Simulation summary

Crystal; Space group; Method; Result
lanthanum yttrium sulfide (LaYS3); P2_1/m; r²SCAN; "single-crystal elastic constant C44 43.9 GPa; single-crystal elastic constant C55 30.3 GPa; single-crystal elastic constant C66 34.5 GPa; single-crystal elastic constant C15 -5.2 GPa; single-crystal elastic constant C25 -4.1 GPa; single-crystal elastic constant C35 -0.4 GPa"
Mg2Pt3Cu; Cmmm; r²SCAN; "single-crystal elastic constant C44 85.1 GPa; single-crystal elastic constant C55 91.8 GPa; single-crystal elastic constant C66 106 GPa"
ZrPd6Pt; P4/mmm; r²SCAN; "single-crystal elastic constant C11 311 GPa; single-crystal elastic constant C12 99.5 GPa; single-crystal elastic constant C13 168 GPa; single-crystal elastic constant C33 246 GPa; single-crystal elastic constant C44 86.9 GPa; single-crystal elastic constant C66 34.9 GPa"
praseodymium monosilicide (PrSi); Pnma; r²SCAN; "single-crystal elastic constant C11 140 GPa; single-crystal elastic constant C12 54.2 GPa; single-crystal elastic constant C13 48.9 GPa; single-crystal elastic constant C22 150 GPa; single-crystal elastic constant C23 33.1 GPa; single-crystal elastic constant C33 152 GPa"